r2SCAN+rVV10 gives silver tantalum vanadium oxide (AgTa₃V₂O₁₃) [R-3c] a total magnetic moment per atom of 0.0 μ_B/atom.
r2SCAN gives the (0001) surface of Ga2Al5IrO12 [R3] a surface formation energy of 1.3 J m⁻².
r2SCAN+rVV10 predicts that barium lanthanum bismuth antimonide (Ba₂La₂Bi₂Sb) [R-3m] (remark: the magnetic order is undecided) has a largest atomic magnetic moment of 0.06 μB and a μ_0M_s of 0.04 T.
r2SCAN predicts that zirconium vanadium germanide (ZrVGe) [I4/mmm] has a largest atomic magnetic moment of 1.26 μB, a μ_0M_s of 0.00 T, a magnitude of the spin polarization at the Fermi level of 0.00 % and an energy advantage of parallel spin alignment over the best alternative arrangement of -49 meV per magnetic atom.